Q: What does RPBE//rev-vdW-DF2 give for the reaction BH3* → BH2* + H* on Mo(321) precovered with 6.3 I per nm² (1.11 nm² cell) (remark: not checked against measurements)?
A: The ΔE_rxn (species adsorbed separately) is -0.39 eV.

Q: What does r²SCAN ΔSCF on r²SCAN+rVV10 geometries give for a Cl atom (bonded to 3 W of the surface; one of 4 alike) of reacted SnCl4 (split into Sn (on W) and 4 × Cl (on W)) on bare W(110) surface (0.88 nm⁻² coverage) (remark: its lab check passed, but had no case like this; other products may be lower)?
A: The Cl 2p3/2 core-level binding energy (CLBE, Fermi-level reference, aligned to one measured peak) is 199.57 eV.

Q: What does TASK give for S_O near the interface of monolayer MoS2 capped with amorphous HfO2 (at a depth of 1.4 Å in amorphous HfO2 from interface 2, 3-fold coordinated by Hf) (remark: one site in one model; includes a wider rearrangement of the stack; the same calculation in HSE06 missed its lab check)?
A: The CTL (+2/0) referenced to the VBM of single-layer MoS2 is 1.27 eV.

Q: What does harmonic transition-state theory on optB88-vdW//rev-vdW-DF2 give for the conversion of TiCl4* + Si* to TiCl3* + SiCl* over Ti5Si3(0001) with a mixed Si–Ti termination (remark: the same calculation in rev-vdW-DF2 missed its lab check on barriers; the program warned about an electronic state; only an estimate, as no saddle converged)?
A: The log10(kf/s⁻¹) at 200 °C, per site at unit coverages is 5.8, the log10(kf/s⁻¹) at 300 °C, per site at unit coverages is 7.1, the log10(kf/s⁻¹) at 400 °C, per site at unit coverages is 8.0 and the log10 of the site-normalized backward rate constant in s⁻¹ at unit coverages, 300 °C is 0.1.

Task: estimate the LC-ωPBE-D3(BJ)/SMD//B3LYP-D4 result for the HOCl + SiH(OH)2(SiH3) reaction yielding HCl + SiH(OH)2(OSiH3) in water (1 molar in pure water, molecules treated as undissociated, explicit solvent omitted) (remark: checked against only a few measurements).
Answer: G(products) − G(reactants) at 25 °C -456.1 kJ mol⁻¹

Q: What does r²SCAN-D4//ωB97X-D3(BJ) give for the gas-phase protolysis Ir(acac)(cod) + HN(CH3)2 → Ir(N(CH3)2)(cod) + Hacac (Hacac: acetylacetone (enol), acac: acetylacetonate, cod: 1,5-cyclooctadiene) (remark: the same calculation in ωB97M-V missed its lab check on transition metals' reaction enthalpies)?
A: The 298 K reaction enthalpy is 157.1 kJ mol⁻¹.

Task: estimate the r²SCAN+rVV10 result for initially bare GaN(10-10), after adsorbing 8.1 H per nm² (0.99 nm² cell) (remark: from a provisional projection).
Answer: mean ICOHP per H-Ga bond, added H with 1 Ga neighbors -6.10 eV and avg. H-Ga bond order from ICOBI, added H on 1 Ga 0.87

Q: What does rev-vdW-DF2 give for Rh in place of one Al atom 2.1 Å below the Al/Co-terminated CoAl(110) surface?
A: The height h of Rh above the top atoms of the bare surface is -2.06 Å, the deviation of the rhodium atom from the regular lattice position is 0.06 Å, the nearest-neighbor Rh–Co distance is 2.44 Å, the nearest-neighbor Rh–Al distance is 2.82 Å, the Bader effective charge of Rh is -0.71 e and the maximum host-atom displacement is 0.11 Å.

Q: What does r²SCAN+rVV10 give for anatase TiO2 with 2 In for Ti and 1 O vacancy in 8 formula units (lowest arrangement found, stress-free, space group P1, the ideal anatase cell's axes a ≤ b) (remark: this method missed its lab check; the anatase cell is probably only metastable; the anatase cell may be better seen as another phase, as it has trigonal-prismatic sites; the anatase cell is partly reconstructed)?
A: The soft-mode frequency (E ∥ a) is 94 cm⁻¹.

Q: What does G0W0@ωB97X-D3(BJ)//ωB97X-D3(BJ) give for gaseous AlH(NEtMe) (name: (ethylmethylamido)hydridoaluminium) (remark: not checked against measurements)?
A: The binding energy of occupied level 1, counted from the highest, with levels of like energy grouped is 7.7 eV, the binding energy of occupied level 2, counted from the highest, with levels of like energy grouped is 8.7 eV, the binding energy of occupied level 3, counted from the highest, with levels of like energy grouped is 11.2 eV, the binding energy of occupied level 4, counted from the highest, with levels of like energy grouped is 11.6 eV, the binding energy of occupied level 5, counted from the highest, with levels of like energy grouped is 12.6 eV and the binding energy of occupied level 6, counted from the highest, with levels of like energy grouped is 12.7 eV.

Q: What does rev-vdW-DF2 give for SiBr3N(CH3)2/MoSi2(110) (tetragonal phase, Mo/Si-terminated) (remark: an adsorbate has partly split)?
A: The shortest silicon-silicon bond from adsorbate to surface is 2.51 Å, the minimum bond length from adsorbed-species bromine to surface molybdenum is 2.63 Å, the maximum C-N bond length within the adsorbate is 1.47 Å, the intramolecular N–Si bond length of the adsorbed species is 1.74 Å and the maximum Si-Br bond length within the adsorbate is 2.84 Å.

Q: What does r2SCAN meta-GGA give for Si replacing Ga adjacent to a vacancy on the Ga sublattice in zinc-blende GaAs [No. 216] (minimum-energy configuration at every charge state)?
A: The lowest diagonal component of the elastic dipole tensor in its principal axes, for charge state -1 and a Fermi level at the valence band edge (positive if it swells the crystal) is -12.6 eV, the median eigenvalue of Pij for q = -1 and EF = Ev (positive = lattice expansion) is -6.6 eV and the highest elastic dipole principal value for the defect with charge -1, Fermi level at the top of the valence band (expansion positive) is -5.2 eV.

Q: What does rev-vdW-DF2 give for CH3CH(CH3)OH adsorbed on Ir(111) precovered with 2.9 CH2CHCH2 per nm² (1.03 nm² cell) (remark: the layer rearranges into a higher form than its reference, and a lower one may exist)?
A: The minimum bond length from adsorbed-species oxygen to surface iridium is 2.32 Å, the longest carbon-carbon bond length in the adsorbate is 1.52 Å and the intramolecular C–O bond length of the adsorbed species is 1.47 Å.

Q: What does DFT (PBEsol) give for the band of the O-H stretch of hydrogen-bonded OH bonded to Si (one mode per cell) at the reacting site after the step O-Ru(C5H5)* + H2O + H2O → O-Ru(OH)* + CpH + H2O (earlier: RuCp2 binds at O-H and loses Cp as CpH) on α-cristobalite SiO2(101) slab bearing 4.9 single silanols (≡Si-OH) per square nanometer of surface (1.6 nm² surface cell) (remark: not checked against measurements; the product may have lower forms)?
A: The IR intensity per cell with the field normal to the surface is 180 km/mol.

Q: What does r²SCAN + T-matrix and Boltzmann transport give for an interstitial Zn atom in 4H-SiC [No. 186] (4H phase, neutral defect, orientational average) (remark: this method missed its lab check; rough, as it's largely extrapolated to long waves)?
A: The lattice thermal conductivity κL (300 K, 1e21 defects/cm³) is 57.0 W/m·K.

Q: What does r²SCAN+rVV10 give for a gain peak (mostly the O-H stretch of hydrogen-bonded OH bonded to two Al and Hf; the lower in wavenumber of 2 such) in the infrared difference spectrum (after less before, reacting groups only, field normal to the surface, 20 cm-1 line width) of the step O-H* + Hf(OMe)4 → O-Hf(OMe)3* + MeOH on hydroxylated α-Al2O3(0001) (15.3 bridging OH/nm²) (1.4 nm² surface cell) (remark: such values missed their lab check in r2SCAN+rVV10; the product may have lower forms)?
A: The ω_harm is 3622 cm⁻¹.

Task: estimate the r2SCAN meta-GGA result for an O atom (bonded to 2 In and 1 Ga; 2.93 Å from the defect) at an O vacancy holding one H (charge +1; as H on metal; the missing O was bonded to 1 In and 2 Ga; nearest metals Ga at 1.8 Å, Ga at 2.0 Å, In at 2.6 Å, In at 3.3 Å and In at 3.3 Å) in amorphous ternary oxide containing indium and gallium in a mole ratio of 2 to 1 (remark: not checked against measurements; a learned potential made the glass; without the cell's charged background, about 0.2 eV higher per unit of positive charge; with the core hole its sign may differ).
Answer: initial-state O 1s core-level shift (CLS) from the mean O binding energy in the defect-free film 0.04 eV and change in the atom's initial-state O 1s binding energy on introducing the defect 0.10 eV

Q: What does HSE06 on r²SCAN+rVV10 geometries give for antipolar o-ZrO2 (Pbca) with 6.25% of cation sites occupied by Sc and 3.12% by W (stress-free, Zr29Sc2WO64 SQS supercell, one configuration) (remark: not checked against measurements)?
A: The energy above the polar orthorhombic phase (Pca2_1) is -4.6 meV per formula unit.

Task: estimate the r²SCAN+rVV10 result for calcium-doped HfO2 in the polar Pca2_1 phase, Ca on 6.25% of cation sites with compensating V_O on 3.12% of O sites (film orientation (001), biaxial strain 0%, one Hf30Ca2O62 SQS, switching path: uniform, via Pbcm, oxygen through the cation planes).
Answer: average anion displacement relative to the cations 0.696 Å and effective charge of an anion over its travel -2.00 e

Q: What does r2SCAN meta-GGA give for N on B's site next to a vacancy of B in h-BN [P63/mmc] (at the measured lattice, charge 0, Cs symmetry)?
A: The smallest bond length r(N–N) in the defect center is 1.236 Å and the total spin magnetic moment is 1 Bohr magnetons.

Task: estimate the DFT (PBEsol) result for the band of the bend of OH bonded to Ga and In (the 2nd highest in wavenumber of 4 such; one mode per cell) at the reacting site before the step O-SiH2(NEt2)* + H2O → O-SiH2(OH)* + HNEt2 (earlier: SiH2(NEt2)2 binds at O-H and loses NEt2 as HNEt2) on InGaZnO4 (amorphous, surface OH: 6.9 nm⁻²) (1.2 nm² surface cell) (remark: such values missed their lab check in r2SCAN+rVV10; one small patch, and a learned potential made the glass).
Answer: ω_harm 1045 cm⁻¹

Task: estimate the TASK on r²SCAN geometries result for F-43m ZnTe with [Sb_Te] = 1.1×10²¹ cm⁻³ (6.25% of Te sites) (periodic doping, neutral charge state, lattice vectors held at pristine r2SCAN+rVV10 values, SOC off) (remark: not checked against measurements).
Answer: calculated bandgap of the undoped material 2.618 eV

Task: estimate the r²SCAN+rVV10 result for a bilayer of H-MoSeTe (Se-Mo-Te from the bottom) in AbA CaC stacking (sites labeled bottom to top, uppercase for anions and lowercase for cations).
Answer: d_int (distance between the layers' facing atomic planes) 3.426 Å, interlayer C-mode frequency (rigid-layer approximation) 14.2 cm⁻¹ and rigid-layer breathing mode frequency 26.0 cm⁻¹

Task: estimate the DD-r²SCAN result for Cu replacing Ti in rutile (TiO2) (M_tot = 2 μ_B at q = -1, M_tot = 1 μ_B at q = -2) (remark: depends on the cell's size; such barriers missed their lab check, and real ones can be far lower).
Answer: classical electron capture barrier at charge -1 from the configuration coordinate diagram 1.11 eV and Marcus barrier for electron capture in charge state -1 0.71 eV

Q: What does RPBE on rescaled r²SCAN geometries give for an added nitrogen atom in amorphous Ru72B28 (single periodic cell, energetically preferred site, surrounded by Ru at 1.95, 1.97, 1.98, 1.98, 2.49 Å, static energies without ZPE) (remark: not checked against measurements; a learned potential made the glass)?
A: The solution energy Es per dissolved atom at the energetically preferred site, from N2 gas is 0.80 eV.

Q: What does rev-vdW-DF2 on r²SCAN+rVV10 geometries give for the reaction Y-O + H2 → Y-H + H-O of one molecule with one Y-O bond in amorphous Y2O3 (at one 2.28 Å bond picked for a low product, with the attacked Y bonded to 6 O, and the leaving O to 4 Y at angles of 89°, 100° and 134° to the bond) (remark: barely checked against measurements; a learned potential made the glass; other bonds change too; probably about 0.2 eV too low, to judge by coupled cluster on molecules; the search is unsure in glasses with a metal; the attacked bond doesn't fully break)?
A: The ΔE‡ (relative to the separated gas molecule and glass) is 0.64 eV and the ETS − E(lowest state of the molecule beside the bond) is 0.34 eV.

Task: estimate the transition-state theory with Eckart tunneling on CCSD(T)//ωB97X-D3(BJ) result for the gas-phase ligand exchange Al(CH3)2Cl + BCl3 → Al(CH3)Cl2 + BCl2CH3 (remark: not checked against measurements).
Answer: log10 k at 100 °C (high-pressure limit, k in cm³ molecule⁻¹ s⁻¹) -17.8, log10 k at 200 °C (high-pressure limit, k in cm³ molecule⁻¹ s⁻¹) -17.2, log10 k at 300 °C (high-pressure limit, k in cm³ molecule⁻¹ s⁻¹) -16.7 and log10 k at 400 °C (high-pressure limit, k in cm³ molecule⁻¹ s⁻¹) -16.4

Q: What does r2SCAN meta-GGA give for vacancy-assisted Pt migration in hexagonal NbB2 [No. 191] (replacing niobium, with a niobium-site vacancy as its partner)?
A: The QTAIM (Bader) net atomic charge of Pt at the saddle point is -0.61 e, the local magnetic moment on Pt in the transition state is 0 Bohr magnetons, the transition-state relaxation volume is 5.6 Å^3, the shortest Pt-B interatomic distance at the saddle point is 2.14 Å and the shortest Pt-Nb interatomic distance at the saddle point is 2.67 Å.

Q: What does r²SCAN+rVV10 give for initially bare Si(111), with adatoms and rest atoms (2×2), after adsorbing 19.5 F per nm² (1.53 nm² cell) (remark: a rebuilt layer, which a real surface needn't reach)?
A: The mean Bader charge of added F bonded to 1 Si is -0.87 e and the mean F-Si bond length for added F bonded to 1 Si is 1.585 Å.

Task: estimate the PBEsol on HSE06 geometries result for S replacing O adjacent to an interstitial F atom in monoclinic HfO2 (charge 0, spin 1/2, on the O site with 3 Hf at a mean 2.08 Å, about C1 symmetry, nucleus: O with 4 Hf at 2.16 to 2.31 Å, 2.94 Å from the atom with the most spin) (remark: this charge is never the stable one).
Answer: ¹⁷O Fermi contact term -9.04 MHz, ¹⁷O anisotropic hfi parameter (A∥ − a)/2 -3.25 MHz and spin-up minus spin-down electron count in the atom's Voronoi cell 0.024 electrons

Q: What does r²SCAN-D4/SMD//B3LYP-D4 give for F⁻ attack on a SiH2(GeH3)-OH cluster representing SiGe with Si–O bond rupture in aqueous medium (associative pathway, 3 additional explicit waters, etchant concentration 1 mol/L) (remark: this method missed its lab check)?
A: The complexation free energy at 25 °C (reactant complex minus separated reactants) is 15.2 kJ mol⁻¹ and the Gibbs free energy change for forming the intermediate adduct from the separated reactants at 25 °C is 31.1 kJ mol⁻¹.

Q: What does HSE06 on r²SCAN geometries give for an O atom (bonded to 1 In and 2 Ga; 2.39 Å from the defect) at an O vacancy (charge 0; the missing O was bonded to 1 In and 2 Ga; nearest metals Ga at 1.5 Å, In at 1.8 Å, Ga at 2.3 Å, Ga at 3.2 Å and Ga at 3.4 Å) in amorphous In-Ga oxide (In:Ga = 1:5) (remark: such values missed their lab check; a learned potential made the glass)?
A: The ¹⁷O C_Q is 5.74 MHz.